First-principles data

compound & symmetry & functional & remark & result \\
\hline
In2Ti8Sb & C2/m & DFT (r2SCAN) & metallic, and in good metals electrons carry most of the heat & K/μ 2.05; longitudinal sound velocity vL 5.42 km/s; sound velocity vT (shear mode) 2.95 km/s; mean sound velocity vm 3.29 km/s; Debye characteristic temperature 371 K; minimum lattice thermal conductivity 0.91 W/mK \\
Li6H4O & Cmcm & r²SCAN + SOC & - & valence-band spin splitting 0.00 meV; linear spin-splitting coefficient for holes 0.00 eV Å; spin splitting of the conduction band 0.00 meV; spin-splitting parameter α of the conduction band 0.00 eV Å \\
Au2BaF8 & I422 & DFT (r2SCAN) & - & electric field gradient (EFG) Vzz at barium nuclei -3.06 ×10²¹ V/m²; (Vxx − Vyy)/Vzz at the Ba site 0.00; modulus of the barium nuclear quadrupole coupling e²Qq/h 17.5 MHz; highest NQR transition frequency for Ba 8.74 MHz; electric field gradient (EFG) Vzz at fluorine nuclei 22.0 ×10²¹ V/m²; (Vxx − Vyy)/Vzz at the F site 0.03 \\
Ni2Rh2Zn & C2/m & DFT (r2SCAN) & - & magnetic moment per atom 0.5 μB/atom \\